Simulation summary

According to TM, substitutional Lu on the Ca site in CaCo3B2 (P6/mmm) (1 of 6 replaced) has a density of states N(E) averaged over approximately E_F ± 0.4 eV of 0.451 states/eV per atom.